Task: estimate the r²SCAN+rVV10 result for neutral S on the Ga site (S(Ga)) in a sheet of gallium(II) sulfide (GaS) (36 atoms per supercell) (remark: doubtful).
Answer: total magnetization of the cell 1 μB

Q: What does PBEsol give for the Ni-Cu-Al compound Ni3CuAl4 in Cmmm?
A: The N(E) within ~0.4 eV of E_F is 0.314 states/eV per atom.

Task: estimate the LDA result for a (001)-oriented slab of indium (In) (thickness ~11 Å, Al replacing the outermost In atoms) (remark: doubtful).
Answer: WF 4.46 eV

Q: What does PBEsol give for an atomically thin sheet of Sb2Se2Te in R3m (1-layer-thick film)?
A: The calculated direct band gap is 0.959 eV.

Task: estimate the PBE+D3(BJ) result for neutral Nb on the W site (Nb(W)) (next to 3 S and 3 Se) in Nb2W2S5Se3 in P3m1 (48-site supercell, all Δμ = 0 relative to the elemental phases).
Answer: energy of formation -0.80 eV

Task: estimate the PBE result for Ti2GaSeS2 in C2.
Answer: N(E) within ~0.2 eV of E_F 0.651 states/eV per atom

Q: What does WC give for a (001)-oriented slab of Li-Zn compound LiZn (thickness ≈ 7 Å) (remark: doubtful)?
A: The N(E) within ~0.2 eV of E_F is 0.484 states/eV per atom.

Task: estimate the rSCAN result for wurtzite aluminum antimonide in P6_3mc.
Answer: calculated direct band gap 1.352 eV
Experimentally, AlSb (zincblende, F-43m) has a smallest direct gap of 2.3 eV (0 K, at zone centre).